Relaxed structures from a DFT study of a Ga dangling bond (backed by three N) near the interface of SiO2 on the polar faces of GaN

They can include metastable forms and reference structures, such as a clean host or a free molecule. Learned potentials proposed many of the starting structures, and made any amorphous part.

A reaction's end (Ga79H6N75O73Si33), relaxed in r2SCAN:
266
Lattice="11.4786 0 0 -0.4415 11.4701 0 0.483 -0.349 25.1699" pbc="T T T"
N 2.296 8.857 0.435
N 8.453 7.212 0.51
N 4.585 11.123 0.602
N 9.374 4.191 0.699
N 6.242 4.89 0.744
N 3.215 5.742 0.716
N 0.111 6.489 0.715
N 5.404 8.02 0.686
N 1.881 0.471 0.844
N 1.002 3.477 0.848
N 10.703 9.572 0.824
N 7.713 10.363 0.841
N 10.307 1.197 0.905
N 7.189 1.934 0.895
N 4.101 2.732 0.965
Ga 4.065 9.357 1.218
Ga 8.007 5.441 1.267
Ga 1.873 7.071 1.266
Ga 10.247 7.743 1.254
Ga 7.191 8.557 1.325
Ga 1.022 10.099 1.317
Ga 6.749 0.122 1.384
Ga 3.71 0.892 1.352
Ga 8.969 2.44 1.435
Ga 2.755 4.005 1.438
Ga 11.116 4.748 1.362
Ga 4.99 6.211 1.372
Ga 0.557 1.712 1.5
Ga 5.871 3.195 1.524
Ga 9.447 10.897 1.492
N 1.89 7.051 3.249
N 10.245 7.78 3.243
N 4.082 9.324 3.219
N 6.742 0.126 3.343
N 3.669 0.898 3.331
N 11.14 4.728 3.32
N 8.051 5.501 3.255
N 4.977 6.262 3.312
N 7.181 8.541 3.277
N 1.015 10.076 3.279
N 0.575 1.683 3.421
N 8.943 2.443 3.387
N 5.858 3.197 3.437
N 2.757 3.983 3.37
N 9.41 10.849 3.415
Ga 0.113 6.527 3.906
Ga 8.5 7.266 3.934
Ga 5.404 8.055 3.921
Ga 2.34 8.82 3.932
Ga 10.736 9.544 3.945
Ga 1.904 0.382 3.967
Ga 10.28 1.174 4.022
Ga 7.181 1.906 4.008
Ga 4.073 2.686 4.006
Ga 0.993 3.479 4.002
Ga 9.367 4.245 3.962
Ga 6.307 5.003 3.979
Ga 3.207 5.775 3.952
Ga 7.626 10.32 3.967
Ga 4.533 11.086 3.96
N 1.889 0.38 5.92
N 7.165 1.916 5.943
N 0.992 3.46 5.936
N 9.365 4.244 5.913
N 6.298 5.005 5.924
N 3.222 5.761 5.899
N 0.123 6.519 5.88
N 8.502 7.278 5.896
N 5.416 8.052 5.893
N 2.343 8.826 5.895
N 10.743 9.554 5.898
N 7.625 10.323 5.922
N 4.534 11.093 5.925
N 10.277 1.16 5.967
N 4.068 2.698 5.957
Ga 8.931 2.45 6.534
Ga 11.141 4.729 6.534
Ga 1.903 7.035 6.515
Ga 10.267 7.787 6.537
Ga 9.406 10.813 6.537
Ga 6.745 0.129 6.565
Ga 3.643 0.899 6.565
Ga 0.585 1.667 6.565
Ga 5.851 3.22 6.556
Ga 2.743 3.996 6.573
Ga 8.047 5.511 6.586
Ga 4.977 6.272 6.573
Ga 7.181 8.544 6.563
Ga 4.105 9.313 6.574
Ga 1.01 10.079 6.575
N 1.93 7.034 8.444
N 6.753 0.133 8.522
N 3.632 0.909 8.517
N 0.592 1.654 8.523
N 8.916 2.445 8.461
N 5.844 3.231 8.5
N 2.706 4.009 8.523
N 11.135 4.702 8.482
N 8.032 5.509 8.548
N 4.988 6.27 8.534
N 10.266 7.786 8.493
N 7.194 8.548 8.527
N 4.121 9.316 8.549
N 9.425 10.792 8.486
N 1.013 10.086 8.554
Ga 10.252 1.153 9.009
Ga 0.163 6.507 9.007
Ga 7.158 1.943 9.123
Ga 4.052 2.739 9.099
Ga 9.359 4.213 9.122
Ga 2.331 8.787 9.146
Ga 4.532 11.137 9.132
Ga 1.899 0.393 9.235
Ga 0.967 3.44 9.174
Ga 6.266 4.986 9.234
Ga 3.222 5.766 9.219
Ga 8.511 7.28 9.195
Ga 5.457 8.028 9.199
Ga 10.745 9.534 9.2
Ga 7.66 10.332 9.155
N 10.175 1.119 10.882
N 0.232 6.496 10.876
N 4.028 2.786 10.969
N 7.139 1.939 11.072
N 9.317 4.199 11.06
N 3.297 5.847 11.128
N 2.368 8.802 11.094
N 7.711 10.35 11.103
N 4.515 11.161 11.116
N 0.647 3.309 11.207
N 6.228 4.969 11.248
N 8.517 7.27 11.176
N 5.508 8.093 11.221
N 1.916 0.405 11.29
N 10.79 9.477 11.251
Ga 4.12 9.352 11.48
Ga 11.031 4.859 11.618
Ga 6.78 0.152 11.696
Ga 3.736 1.088 11.74
Ga 0.348 1.438 11.749
Ga 8.92 2.398 11.657
Ga 5.763 3.11 11.713
H 1.524 3.483 11.718
Ga 10.359 7.594 11.668
Ga 9.492 10.855 11.665
Ga 8.012 5.455 11.77
Ga 1.908 6.994 11.801
Ga 4.982 6.342 11.949
Ga 7.282 8.621 11.89
Ga 1.103 10.027 11.922
Ga 3.148 4.199 12.311
O 10.616 6.05 13.067
O 10.949 0.306 13.189
O 4.922 2.031 13.219
H 1.643 6.978 13.303
O 6.667 -0.154 13.443
O 8.962 2.01 13.43
O 8.169 5.321 13.564
O 7.44 8.952 13.683
O 1.476 9.787 13.672
O 4.851 6.408 13.787
Si 9.826 0.94 14.262
Si 9.588 5.59 14.255
Si 7.088 10.365 14.407
Si 4.975 2.424 14.817
O 8.504 11.139 14.769
O 6.069 3.642 14.887
O 3.192 8.095 14.899
Si 2.4 9.506 14.948
O 10.122 4.259 14.975
O 3.554 10.66 14.971
Si 3.967 6.691 15.113
O 3.512 2.917 15.308
O 2.853 5.496 15.281
O 9.626 6.843 15.281
O 10.607 1.693 15.46
O 0.985 3.539 15.664
O 6.112 10.241 15.71
O 5.442 1.208 15.766
Si 10.902 3.222 15.932
Si 2.507 4.041 15.902
O 7.388 5.839 16.045
Si 4.751 11.085 15.987
Si 6.79 4.312 16.177
O 1.548 9.557 16.309
O 4.805 6.792 16.538
Si 8.529 6.953 16.451
O 7.914 3.288 16.714
O 8.189 8.529 16.667
O 10.508 9.873 16.858
O 5.635 4.446 17.314
O 10.366 3.354 17.474
O 2.642 4.142 17.488
Si 0.502 9.589 17.512
Si 9.029 9.656 17.495
O 4.253 10.793 17.497
O 8.12 10.981 17.687
Si 5.284 5.942 17.859
O 9.134 6.48 17.875
Si 8.836 3.204 18.054
O 0.525 8.164 18.305
O 0.921 10.792 18.534
O 6.617 6.438 18.689
O 8.593 1.823 18.839
Si 2.759 4.873 18.905
O 4.072 5.832 18.916
Si 4.892 -0.185 19.027
Si 8.023 0.321 19.002
O 9.384 9.199 19.016
O 8.372 4.369 19.093
Si 8.15 5.977 19.067
O 6.432 0.28 19.154
O 1.467 5.801 19.2
O 3.997 1.148 19.276
Si 0.998 7.298 19.596
O 2.92 3.653 19.931
O 4.044 10.04 20.01
Si 1.207 -0.137 20.062
O 2.274 8.049 20.241
O 1.651 1.406 20.276
Si 3.135 2.097 20.278
O 8.16 11.081 20.347
Si 9.444 10.105 20.367
O 8.608 6.627 20.464
O 10.708 11.102 20.488
O 11.242 7.13 20.654
Si 2.882 9.376 20.943
O 1.7 10.474 21.057
Si 9.782 7.365 21.304
O 9.496 8.952 21.483
O 3.965 2.196 21.659
O 5.343 0.035 22.33
O 3.251 8.929 22.468
Si 4.832 1.477 22.799
O 9.669 6.754 22.827
O 5.732 8.959 23.404
O 4.917 4.466 23.506
O 11.062 4.587 23.538
O 1.122 7.648 23.503
O 6.05 2.235 23.567
O 9.774 2.228 23.615
O 8.362 4.416 23.629
O 2.325 5.042 23.557
O 1.116 1.189 23.723
O 6.974 6.562 23.652
O 7.784 -0.247 23.798
O 4.276 6.908 23.798
O 8.32 8.636 23.826
Si 2.29 8.702 23.776
Ga 5.596 10.699 23.777
O 9.909 10.653 23.822
O 3.694 1.041 23.942
Ga 0.759 5.899 23.924
Si 8.529 7.05 23.94
O 1.642 10.201 23.868
Si 9.79 3.768 24.044
Ga 6.603 4.003 23.964
Ga 10.852 0.894 24.101
Si 3.774 5.381 24.089
Si 5.734 7.558 24.085
Si 8.442 10.17 24.24
Si 2.309 0.281 24.252
H 7.642 1.553 25.039
H 1.496 3.075 24.994
H 11.131 9.342 24.976
H 4.661 2.406 25.119

A reaction's end (Ga79H6N75O73Si33), relaxed in r2SCAN:
266
Lattice="11.4786 0 0 -0.4415 11.4701 0 0.483 -0.349 25.1699" pbc="T T T"
N 2.297 8.882 0.433
N 8.456 7.237 0.51
N 4.593 11.148 0.596
N 9.378 4.217 0.7
N 6.246 4.917 0.74
N 3.219 5.769 0.716
N 0.112 6.514 0.716
N 5.409 8.047 0.683
N 1.888 0.497 0.847
N 1.008 3.505 0.847
N 10.708 9.598 0.825
N 7.721 10.387 0.837
N 10.313 1.221 0.904
N 7.196 1.96 0.89
N 4.109 2.76 0.961
Ga 4.07 9.383 1.211
Ga 3.72 0.919 1.341
Ga 8.011 5.467 1.265
Ga 1.875 7.097 1.26
Ga 10.251 7.771 1.252
Ga 7.196 8.582 1.323
Ga 1.027 10.125 1.318
Ga 6.758 0.147 1.376
Ga 8.975 2.465 1.432
Ga 2.762 4.033 1.435
Ga 11.119 4.774 1.361
Ga 4.996 6.238 1.367
Ga 0.562 1.741 1.495
Ga 5.88 3.222 1.519
Ga 9.453 10.923 1.49
N 1.898 7.084 3.244
N 10.251 7.814 3.243
N 4.092 9.354 3.214
N 6.754 0.158 3.338
N 3.683 0.928 3.324
N 11.147 4.761 3.32
N 8.06 5.533 3.256
N 4.988 6.293 3.309
N 7.191 8.573 3.277
N 1.023 10.107 3.28
N 0.585 1.717 3.416
N 8.953 2.475 3.384
N 5.873 3.228 3.432
N 2.769 4.016 3.369
N 9.419 10.883 3.415
Ga 3.217 5.812 3.944
Ga 0.121 6.562 3.899
Ga 8.508 7.298 3.935
Ga 5.415 8.086 3.918
Ga 2.351 8.851 3.925
Ga 10.742 9.577 3.945
Ga 1.916 0.417 3.955
Ga 10.29 1.209 4.017
Ga 7.194 1.937 4.005
Ga 4.089 2.717 3.994
Ga 1.001 3.513 3.995
Ga 9.376 4.277 3.961
Ga 6.317 5.035 3.977
Ga 7.636 10.352 3.965
Ga 4.547 11.116 3.952
N 1.905 0.422 5.91
N 7.184 1.951 5.943
N 4.091 2.731 5.944
N 1.004 3.502 5.929
N 9.377 4.28 5.914
N 6.311 5.04 5.926
N 3.235 5.807 5.892
N 0.132 6.563 5.873
N 8.512 7.314 5.903
N 5.432 8.086 5.892
N 2.358 8.86 5.888
N 10.752 9.595 5.902
N 7.639 10.36 5.922
N 4.554 11.125 5.918
N 10.294 1.204 5.962
Ga 3.664 0.932 6.544
Ga 8.948 2.487 6.54
Ga 2.767 4.034 6.541
Ga 11.153 4.776 6.526
Ga 1.908 7.074 6.511
Ga 10.278 7.826 6.537
Ga 9.416 10.864 6.535
Ga 6.762 0.166 6.567
Ga 0.601 1.707 6.557
Ga 5.871 3.253 6.556
Ga 8.06 5.543 6.59
Ga 4.992 6.309 6.571
Ga 7.192 8.585 6.566
Ga 4.119 9.346 6.568
Ga 1.03 10.119 6.554
N 1.926 7.078 8.447
N 6.777 0.175 8.524
N 3.665 0.943 8.496
N 0.621 1.703 8.52
N 8.936 2.485 8.47
N 5.869 3.264 8.506
N 2.75 4.052 8.477
N 11.152 4.764 8.47
N 5.004 6.308 8.538
N 10.272 7.84 8.501
N 7.202 8.594 8.534
N 4.136 9.348 8.543
N 1.041 10.133 8.527
N 9.434 10.865 8.485
N 8.047 5.54 8.557
Ga 10.28 1.215 9.031
Ga 0.163 6.555 9.035
Ga 7.182 1.98 9.147
Ga 4.074 2.768 9.059
Ga 1.006 3.515 9.137
Ga 9.39 4.249 9.137
Ga 2.346 8.831 9.146
Ga 4.559 11.166 9.123
Ga 1.939 0.429 9.199
Ga 6.28 5.02 9.249
Ga 3.229 5.812 9.178
Ga 8.507 7.317 9.181
Ga 5.465 8.063 9.212
Ga 10.763 9.617 9.154
Ga 7.68 10.378 9.173
N 10.275 1.228 10.927
N 4.02 2.804 10.941
N 0.189 6.564 10.932
N 7.152 1.983 11.101
N 0.957 3.495 11.125
N 9.38 4.221 11.061
N 3.231 5.815 11.098
N 2.376 8.84 11.092
N 7.748 10.4 11.117
N 4.546 11.188 11.096
N 8.518 7.313 11.184
N 5.489 8.087 11.235
N 10.815 9.586 11.162
N 1.964 0.447 11.282
N 6.245 5 11.268
Ga 0.519 1.673 11.542
Ga 10.338 7.764 11.484
Ga 4.133 9.383 11.489
Ga 11.129 4.833 11.648
Ga 6.808 0.187 11.722
Ga 3.784 1.095 11.748
Ga 8.946 2.445 11.717
Ga 5.748 3.158 11.733
Ga 9.532 10.945 11.707
Ga 2.747 4.045 11.778
Ga 8.064 5.473 11.782
Ga 1.897 7.042 11.818
Ga 7.266 8.66 11.903
Ga 1.097 10.081 11.916
Ga 4.92 6.301 11.97
O 4.885 2.046 13.197
O 10.808 0.093 13.271
H 2.718 3.95 13.298
O 10.947 5.583 13.292
H 1.725 6.966 13.323
O 6.132 11.249 13.438
O 8.938 1.939 13.458
O 8.312 5.265 13.541
O 7.401 8.94 13.697
O 1.417 9.712 13.65
O 4.776 6.36 13.793
Si 9.768 0.837 14.309
Si 9.718 5.41 14.31
Si 6.998 10.331 14.441
Si 4.941 2.405 14.812
O 6.078 3.581 14.889
O 3.154 8.068 14.941
Si 2.333 9.464 14.941
O 3.459 10.646 14.946
O 8.344 11.146 14.895
Si 3.909 6.647 15.133
O 9.946 4.117 15.232
O 3.479 2.905 15.292
O 2.781 5.467 15.325
O 9.689 6.738 15.264
O 10.607 1.571 15.485
O 5.381 1.164 15.737
O 0.928 3.476 15.726
O 5.986 10.165 15.711
Si 2.453 3.996 15.924
Si 10.862 3.078 16.036
O 7.413 5.747 16.029
Si 4.652 11.051 15.976
Si 6.8 4.233 16.196
O 1.475 9.532 16.294
Si 8.57 6.856 16.416
O 4.782 6.733 16.538
O 8.199 8.432 16.63
O 7.867 3.178 16.788
O 10.452 9.861 16.875
O 5.619 4.389 17.302
O 2.648 4.057 17.505
Si 0.451 9.582 17.513
Si 8.973 9.585 17.488
O 4.136 10.787 17.484
O 10.349 3.139 17.593
O 8.029 10.884 17.709
Si 5.273 5.881 17.854
O 9.139 6.394 17.864
Si 8.796 3.091 18.123
O 0.493 8.168 18.327
O 0.887 10.794 18.519
O 6.613 6.37 18.678
O 8.505 1.727 18.923
Si 2.735 4.83 18.902
O 4.065 5.766 18.92
Si 4.798 -0.202 19.015
Si 7.937 0.223 19.027
O 9.328 9.118 19.008
O 8.364 4.3 19.127
O 1.445 5.779 19.134
Si 8.148 5.91 19.058
O 6.346 0.206 19.153
O 3.936 1.15 19.272
Si 0.976 7.26 19.582
O 2.831 3.632 19.964
O 3.94 10.035 20.004
Si 1.136 -0.172 20.056
O 1.612 1.353 20.328
Si 3.079 2.079 20.296
O 2.259 7.976 20.255
Si 9.39 10.042 20.347
O 8.065 10.959 20.366
O 10.618 11.091 20.426
O 8.6 6.577 20.454
O 11.234 7.059 20.651
Si 2.808 9.336 20.938
O 1.572 10.376 21.049
Si 9.774 7.316 21.291
O 9.512 8.906 21.474
O 3.94 2.193 21.66
O 5.344 0.051 22.322
O 3.223 8.934 22.465
Si 4.829 1.491 22.792
O 9.66 6.738 22.829
O 5.732 8.979 23.397
O 4.913 4.483 23.508
O 11.07 4.595 23.541
O 1.098 7.677 23.519
O 9.773 2.244 23.621
O 6.048 2.255 23.554
O 8.362 4.427 23.63
O 2.323 5.074 23.559
O 1.123 1.219 23.73
O 6.976 6.582 23.654
O 7.791 -0.227 23.796
O 4.281 6.929 23.797
Si 2.274 8.724 23.78
O 8.33 8.655 23.82
Ga 5.604 10.72 23.766
O 9.918 10.673 23.817
O 3.704 1.054 23.949
Ga 0.753 5.921 23.921
Si 8.531 7.069 23.938
O 1.638 10.228 23.873
Si 9.791 3.785 24.043
Ga 6.602 4.021 23.956
Ga 10.859 0.914 24.097
Si 3.775 5.406 24.087
Si 5.738 7.581 24.081
Si 8.45 10.19 24.234
Si 2.313 0.306 24.257
H 7.653 1.579 25.033
H 1.5 3.106 24.993
H 11.137 9.369 24.978
H 4.668 2.437 25.115

A reaction's end (Ga79H6N75O73Si33), relaxed in r2SCAN:
266
Lattice="11.4786 0 0 -0.4415 11.4701 0 0.483 -0.349 25.1699" pbc="T T T"
N 2.298 8.86 0.426
N 8.455 7.215 0.508
N 4.59 11.126 0.591
N 9.379 4.194 0.686
N 6.248 4.892 0.732
N 3.221 5.743 0.702
N 0.115 6.49 0.706
N 5.409 8.025 0.675
N 1.886 0.474 0.834
N 1.008 3.479 0.836
N 10.707 9.575 0.814
N 7.717 10.368 0.832
N 10.312 1.199 0.895
N 7.196 1.936 0.884
N 4.111 2.732 0.954
Ga 4.07 9.359 1.212
Ga 3.716 0.894 1.347
Ga 8.013 5.442 1.265
Ga 1.878 7.07 1.258
Ga 10.252 7.747 1.251
Ga 7.194 8.562 1.325
Ga 1.025 10.102 1.314
Ga 6.755 0.126 1.381
Ga 8.975 2.442 1.43
Ga 2.762 4.005 1.427
Ga 11.12 4.748 1.357
Ga 4.997 6.214 1.363
Ga 0.561 1.715 1.494
Ga 5.88 3.197 1.517
Ga 9.451 10.899 1.487
N 8.06 5.5 3.248
N 1.899 7.052 3.234
N 10.251 7.782 3.234
N 4.092 9.323 3.208
N 6.753 0.127 3.336
N 3.679 0.896 3.32
N 11.147 4.729 3.31
N 4.989 6.262 3.3
N 7.191 8.543 3.272
N 1.022 10.076 3.271
N 0.583 1.684 3.41
N 8.953 2.443 3.377
N 5.872 3.197 3.427
N 2.768 3.983 3.356
N 9.418 10.852 3.407
Ga 3.218 5.777 3.938
Ga 0.122 6.529 3.897
Ga 8.508 7.265 3.932
Ga 5.415 8.054 3.918
Ga 2.35 8.819 3.922
Ga 10.741 9.546 3.941
Ga 1.912 0.383 3.959
Ga 10.289 1.176 4.02
Ga 7.194 1.906 4.006
Ga 4.087 2.686 3.993
Ga 1.002 3.48 3.991
Ga 9.376 4.244 3.959
Ga 6.317 5.003 3.977
Ga 7.637 10.321 3.969
Ga 4.546 11.084 3.953
N 1.899 0.379 5.908
N 7.185 1.913 5.94
N 4.088 2.692 5.938
N 1.005 3.463 5.92
N 9.375 4.24 5.907
N 6.311 5.003 5.921
N 3.237 5.764 5.878
N 0.134 6.524 5.863
N 8.511 7.274 5.892
N 5.432 8.047 5.887
N 2.357 8.823 5.88
N 10.748 9.556 5.891
N 7.643 10.321 5.921
N 4.554 11.086 5.912
N 10.291 1.162 5.962
Ga 3.66 0.892 6.542
Ga 8.95 2.448 6.545
Ga 2.764 3.997 6.545
Ga 11.152 4.734 6.521
Ga 1.915 7.031 6.503
Ga 10.276 7.788 6.531
Ga 9.421 10.821 6.549
Ga 6.763 0.126 6.564
Ga 0.598 1.673 6.56
Ga 5.868 3.214 6.553
Ga 8.062 5.505 6.59
Ga 4.987 6.269 6.573
Ga 7.195 8.544 6.566
Ga 4.119 9.307 6.564
Ga 1.021 10.073 6.558
N 1.943 7.026 8.43
N 6.777 0.129 8.518
N 3.655 0.89 8.488
N 0.616 1.666 8.515
N 8.942 2.44 8.475
N 5.865 3.22 8.497
N 2.745 4.008 8.476
N 11.146 4.718 8.456
N 4.997 6.261 8.534
N 10.269 7.79 8.482
N 7.209 8.549 8.531
N 4.138 9.303 8.536
N 1.024 10.07 8.528
N 9.443 10.81 8.5
N 8.05 5.498 8.554
Ga 10.286 1.165 9.043
Ga 0.17 6.515 8.996
Ga 7.18 1.936 9.134
Ga 4.062 2.724 9.064
Ga 9.392 4.21 9.138
Ga 2.345 8.777 9.13
Ga 4.558 11.121 9.11
Ga 1.915 0.375 9.177
Ga 1.007 3.481 9.162
Ga 6.279 4.979 9.231
Ga 3.226 5.749 9.219
Ga 8.522 7.274 9.196
Ga 5.472 8.014 9.201
Ga 10.754 9.534 9.198
Ga 7.683 10.332 9.172
N 10.278 1.165 10.942
N 4.021 2.734 10.94
N 0.234 6.519 10.863
N 7.158 1.938 11.084
N 0.929 3.468 11.148
N 9.371 4.191 11.084
N 3.243 5.751 11.14
N 2.38 8.792 11.078
N 7.745 10.36 11.118
N 4.544 11.134 11.095
N 1.923 0.377 11.239
N 6.238 4.955 11.246
N 8.521 7.258 11.18
N 5.505 8.045 11.222
N 10.797 9.469 11.221
Ga 4.137 9.323 11.458
Ga 3.726 1.026 11.649
Ga 0.522 1.651 11.565
Ga 11.132 4.836 11.595
Ga 6.801 0.147 11.706
Ga 8.95 2.394 11.694
Ga 5.737 3.117 11.672
Ga 10.362 7.593 11.651
Ga 9.544 10.876 11.714
Ga 8.033 5.437 11.77
Ga 1.912 6.979 11.782
Ga 4.92 6.258 11.947
Ga 7.282 8.611 11.884
Ga 1.089 10.014 11.885
Ga 2.732 3.937 12.103
O 10.647 6.026 13.064
O 4.987 2.047 13.217
O 10.784 0.069 13.296
H 1.671 7.004 13.291
O 6.156 11.251 13.447
O 8.904 1.937 13.46
O 8.185 5.29 13.575
O 1.48 9.77 13.642
O 7.452 8.938 13.686
O 4.872 6.478 13.791
Si 9.614 5.57 14.237
Si 9.748 0.843 14.296
Si 7.03 10.319 14.424
Si 5.114 2.371 14.772
Si 2.344 9.501 14.948
O 8.341 11.163 14.938
O 6.013 3.686 14.955
O 10.153 4.241 14.975
O 3.161 8.099 14.977
O 3.46 10.702 15.025
Si 3.986 6.716 15.105
O 2.907 5.447 15.207
O 9.63 6.811 15.287
O 3.485 2.786 15.416
O 10.585 1.642 15.454
H 3.089 1.957 15.738
O 0.985 3.456 15.712
O 6.01 10.13 15.698
O 5.437 1.17 15.777
Si 10.862 3.162 15.925
Si 2.429 4.114 15.917
Si 4.712 11.03 16.003
O 7.368 5.85 16.07
Si 6.784 4.336 16.236
O 1.462 9.568 16.29
Si 8.533 6.953 16.448
O 4.776 6.765 16.56
O 7.897 3.281 16.724
O 8.172 8.523 16.658
O 10.448 9.924 16.888
O 5.635 4.448 17.378
O 10.348 3.317 17.473
O 2.657 4.202 17.478
Si 0.446 9.617 17.516
Si 8.967 9.669 17.504
O 4.232 10.802 17.523
O 8.021 10.965 17.721
Si 5.276 5.953 17.897
O 9.129 6.486 17.88
Si 8.822 3.193 18.069
O 0.478 8.194 18.314
O 0.902 10.821 18.524
O 6.612 6.456 18.711
O 8.57 1.818 18.858
Si 2.744 4.903 18.929
Si 7.976 0.326 19.039
O 4.066 5.844 18.96
O 9.321 9.197 19.022
Si 4.857 -0.163 19.053
O 8.363 4.374 19.089
Si 8.149 5.987 19.075
O 6.384 0.328 19.199
O 3.939 1.166 19.25
O 1.444 5.826 19.173
Si 0.972 7.322 19.592
O 2.868 3.654 19.916
O 4.012 10.062 20.025
Si 1.172 -0.133 20.064
O 2.263 8.058 20.22
O 1.618 1.408 20.296
Si 3.099 2.103 20.287
Si 9.405 10.104 20.372
O 8.119 11.08 20.375
O 8.609 6.623 20.474
O 10.668 11.107 20.462
O 11.234 7.135 20.66
Si 2.854 9.38 20.949
O 1.656 10.463 21.051
Si 9.777 7.367 21.318
O 9.488 8.954 21.486
O 3.962 2.202 21.641
O 5.337 0.04 22.323
O 3.238 8.925 22.46
Si 4.829 1.484 22.792
O 9.672 6.757 22.835
O 5.728 8.963 23.387
O 6.05 2.244 23.547
O 4.921 4.473 23.486
O 11.066 4.589 23.521
O 2.33 5.051 23.538
O 1.118 7.651 23.497
O 9.78 2.231 23.599
O 8.366 4.417 23.613
O 6.975 6.566 23.644
O 1.115 1.187 23.708
O 7.784 -0.247 23.783
O 4.279 6.913 23.787
O 8.317 8.639 23.82
Si 2.286 8.702 23.78
Ga 5.596 10.702 23.771
O 9.907 10.656 23.806
O 3.688 1.056 23.928
Ga 0.762 5.899 23.921
Si 8.528 7.054 23.945
O 1.648 10.206 23.858
Si 9.793 3.77 24.033
Ga 6.606 4.011 23.957
Ga 10.852 0.896 24.096
Si 3.779 5.386 24.078
Si 5.737 7.565 24.076
Si 2.309 0.286 24.247
Si 8.443 10.174 24.234
H 7.651 1.554 25.027
H 1.499 3.076 24.982
H 11.135 9.345 24.967
H 4.672 2.406 25.109
